Q: What does ωB97M-V//ωB97X-D3(BJ) give for the gas-phase dissociation Hacac⁺ → CH3C(O)CHC(CH2)OH⁺ (rearranged) + H (parent molecule: acetylacetone (enol)) (remark: not checked against measurements)?
A: The dissociation energy at 0 K is 3.60 eV.

Q: What does binary-encounter-Bethe (BEB) theory on Hartree-Fock orbitals with an ωB97M-V threshold give for gaseous BMeI (name: iodo(methyl)boron) (remark: not checked against measurements)?
A: The electron-impact total ionization cross section (TICS) at 50 eV is 10.1 Å², the electron-impact total ionization cross section (TICS) at 70 eV is 10.2 Å², the electron-impact total ionization cross section (TICS) at 100 eV is 9.46 Å², the electron-impact total ionization cross section (TICS) at 200 eV is 7.04 Å², the electron-impact total ionization cross section (TICS) at 500 eV is 3.93 Å² and the electron-impact total ionization cross section (TICS) at 1000 eV is 2.34 Å².